## dissociation of adsorbed BH3 into adsorbed BH2 and H on I-precovered Mo(110) (6.2 I atoms per nm²), 1.12 nm² surface supercell
harmonic transition-state theory on optB88-vdW//rev-vdW-DF2 results
remark: the same calculation in rev-vdW-DF2 missed its lab check on clean surfaces' barriers
lg(k_fwd/s⁻¹) at 200 °C: 11.5
lg(k_fwd/s⁻¹) at 300 °C: 11.8
lg(k_fwd/s⁻¹) at 400 °C: 12.0
log10(k_rev/s⁻¹) at 300 °C, per site at unit coverages: 8.4

## the reaction NH3* → NH2* + H* on Al/Cu-terminated η2-CuAl(001) (axes b < c < a)
harmonic transition-state theory on rev-vdW-DF2 results
remark: this method missed its lab check on barriers
lg(k_fwd/s⁻¹) at 200 °C: 4.5
lg(k_fwd/s⁻¹) at 300 °C: 5.9
lg(k_fwd/s⁻¹) at 400 °C: 6.9
log10(k_rev/s⁻¹) at 300 °C, per site at unit coverages: 2.4
log10 of the reaction probability per gas-surface collision at 300 °C: -0.6

## reaction Al(acac)* → Al* + acac* on Al/Cu-terminated θ-CuAl2(101), acac: acetylacetonate
harmonic transition-state theory on r2SCAN+rVV10//rev-vdW-DF2 results
remark: the same calculation in rev-vdW-DF2 missed its lab check on barriers; DFT didn't follow the whole path
lg(k_fwd/s⁻¹) at 200 °C: 3.5
lg(k_fwd/s⁻¹) at 300 °C: 5.3
lg(k_fwd/s⁻¹) at 400 °C: 6.6
log10(k_rev/s⁻¹) at 300 °C, per site at unit coverages: 5.5

## reaction Ru(Me-amd)2(CO)2* + O* → Ru(CH3NC(CH3)NCH2)(Me-amd)(CO)2* + OH* on Ru(0001), Me-amd: N,N'-dimethylacetamidinate
harmonic transition-state theory on optB88-vdW//rev-vdW-DF2 results
remark: the same calculation in rev-vdW-DF2 missed its lab check on barriers; the barrier may be far too high, as the path may not begin at the reactant's lowest pose
lg(kf/s⁻¹) at 200 °C, site-normalised, unit coverages: -0.6
lg(kf/s⁻¹) at 300 °C, site-normalised, unit coverages: 1.8
lg(kf/s⁻¹) at 400 °C, site-normalised, unit coverages: 3.4
log10(k_rev/s⁻¹) at 300 °C, per site at unit coverages: 4.0

## NO* dissociation to N* and O* on the Al-terminated NiAl(100) surface
harmonic transition-state theory on rev-vdW-DF2 results
remark: this method missed its lab check on barriers
lg(k_fwd/s⁻¹) at 200 °C: 12.8
lg(k_fwd/s⁻¹) at 300 °C: 12.8
lg(k_fwd/s⁻¹) at 400 °C: 12.9
log10(k_rev/s⁻¹) at 300 °C, per site at unit coverages: -11.2

## reaction Ir(EtCp)* + O* → Ir(cyclo[C(CH2CH2)CHCHCHCH])* + OH* on Ir(100)
harmonic transition-state theory on r2SCAN+rVV10//rev-vdW-DF2 results
remark: the same calculation in rev-vdW-DF2 missed its lab check on barriers
lg(kf/s⁻¹) at 200 °C, site-normalised, unit coverages: 1.7
lg(kf/s⁻¹) at 300 °C, site-normalised, unit coverages: 3.5
lg(kf/s⁻¹) at 400 °C, site-normalised, unit coverages: 4.7

## the reaction CH3OH* → CH2OH* + H* on Rh(211) precovered with 2.8 CH2CHCH2 per nm², 1.07 nm² cell
harmonic transition-state theory on optB88-vdW//rev-vdW-DF2 results
remark: the same calculation in rev-vdW-DF2 missed its lab check on clean surfaces' barriers
lg(k_fwd/s⁻¹) at 200 °C: 4.9
lg(k_fwd/s⁻¹) at 300 °C: 6.2
lg(k_fwd/s⁻¹) at 400 °C: 7.2
log10(k_rev/s⁻¹) at 300 °C, per site at unit coverages: 6.6

## reaction Rh(CH2CHCH2)(CO)2* → Rh(CH2CHCH)(CO)2* + H* on Si-terminated MnP-type RhSi(011) (axes b < a < c) precovered with 12.6 H per nm², 1.58 nm² surface supercell
harmonic transition-state theory on RPBE//rev-vdW-DF2 results
remark: the layer rearranges into a higher form than its reference, and a lower one may exist; may be too fast, as any rise to the separated fragments isn't counted; the reactant is unbound in this method, so this means little
lg(k_fwd/s⁻¹) at 200 °C: -5.6
lg(k_fwd/s⁻¹) at 300 °C: -2.2
lg(k_fwd/s⁻¹) at 400 °C: 0.2

## MoOBr4* → MoBr4* + O* on the Si-terminated Mo5Si3(110) surface
harmonic transition-state theory on RPBE//rev-vdW-DF2 results
remark: the barrier may be far too high, as the path may not begin at the reactant's lowest pose
lg(k_fwd/s⁻¹) at 200 °C: 4.3
lg(k_fwd/s⁻¹) at 300 °C: 5.8
lg(k_fwd/s⁻¹) at 400 °C: 6.9
log10(k_rev/s⁻¹) at 300 °C, per site at unit coverages: 1.2
log10 of the reaction probability per gas-surface collision at 300 °C: 0.0

## splitting of surface-bound SiN(CH3)2 into surface-bound N(CH3)2 and one silicon adatom on the cobalt/silicon-terminated (110) face of CoSi2
harmonic transition-state theory on rev-vdW-DF2 results
remark: this method missed its lab check on barriers
lg(k_fwd/s⁻¹) at 200 °C: 0.7
lg(k_fwd/s⁻¹) at 300 °C: 2.6
lg(k_fwd/s⁻¹) at 400 °C: 3.9
log10(k_rev/s⁻¹) at 300 °C, per site at unit coverages: 4.9

## the reaction SiH2I2* → SiH2I* + I* on Si-terminated C54-TiSi2(111) precovered with 3.9 (Cp) per nm², 1.82 nm² cell
harmonic transition-state theory on RPBE//rev-vdW-DF2 results
remark: an adsorbed state may be short-lived; it may split as it lands; the layer has a lower arrangement that the search missed; the barrier may be far too high, as the top wasn't joined to the reactant; no saddle, as the path falls straight to the products; the reactant is unbound in this method, so this means little
lg(k_fwd/s⁻¹) at 200 °C: -8.7
lg(k_fwd/s⁻¹) at 300 °C: -5.2
lg(k_fwd/s⁻¹) at 400 °C: -2.7

## reaction Hf(NH2)CpCl3* → Hf(NH2)CpCl2* + Cl* on Hf/N-terminated HfN(100)
harmonic transition-state theory on RPBE//rev-vdW-DF2 results
lg(k_fwd/s⁻¹) at 200 °C: 6.0
lg(k_fwd/s⁻¹) at 300 °C: 7.1
lg(k_fwd/s⁻¹) at 400 °C: 7.8
log10(k_rev/s⁻¹) at 300 °C, per site at unit coverages: 3.6

## splitting of surface-bound CH3CH(CH3)NC(CH2)NCH(CH2)CH2 into surface-bound CH3C(CH3)NC(CH2)NCH(CH2)CH2 and one hydrogen adatom on the nickel/silicon-terminated (010) face of NiSi (b the shortest axis, c the longest)
harmonic transition-state theory on RPBE//rev-vdW-DF2 results
remark: may include a sideways shift of the top layer, which this method favours
lg(k_fwd/s⁻¹) at 200 °C: 4.6
lg(k_fwd/s⁻¹) at 300 °C: 6.2
lg(k_fwd/s⁻¹) at 400 °C: 7.4

## AlCl3* → AlCl2* + Cl* on Al-terminated Al3Ta(110) with 17.2 Al/nm² preadsorbed, 1.4 nm² surface supercell
harmonic transition-state theory on r2SCAN+rVV10//rev-vdW-DF2 results
remark: the same calculation in rev-vdW-DF2 missed its lab check on clean surfaces' barriers; the saddle has no imaginary mode on a rigid slab; may be too fast, as any rise to the separated fragments isn't counted
lg(k_fwd/s⁻¹) at 200 °C: 8.3
lg(k_fwd/s⁻¹) at 300 °C: 9.1
lg(k_fwd/s⁻¹) at 400 °C: 9.7
log10 of the reaction probability per gas-surface collision at 300 °C: 0.0

## Hf(CH3O)(CH3)* dissociation into Hf(CH3)* + CH3O* on the silicon-terminated (210) surface of HfSi (b < c < a setting)
harmonic transition-state theory on r2SCAN+rVV10//rev-vdW-DF2 results
remark: the same calculation in rev-vdW-DF2 missed its lab check on barriers
lg(k_fwd/s⁻¹) at 200 °C: -5.6
lg(k_fwd/s⁻¹) at 300 °C: -2.4
lg(k_fwd/s⁻¹) at 400 °C: -0.1
log10(k_rev/s⁻¹) at 300 °C, per site at unit coverages: 7.4

## reaction MoH2Cp2* → MoHCp2* + H* on Si-terminated tetragonal MoSi2(112) precovered with 4.8 I per nm², 1.65 nm² surface supercell
harmonic transition-state theory on optB88-vdW//rev-vdW-DF2 results
remark: the same calculation in rev-vdW-DF2 missed its lab check on clean surfaces' barriers; the surface itself rearranges; the layer rearranges into a higher form than its reference, and a lower one may exist; may be too fast, as any rise to the separated fragments isn't counted
lg(k_fwd/s⁻¹) at 200 °C: 7.2
lg(k_fwd/s⁻¹) at 300 °C: 8.1
lg(k_fwd/s⁻¹) at 400 °C: 8.8